DFT results

MEAM (force field) predicts that CoNi7 (Fm-3m) has a volume of 11.0 Å³ per atom.
HSE06 gives Fe substituting for Si in alpha-quartz SiO2 (P3221) (1 in 9) a substitution energy of 6.43 eV.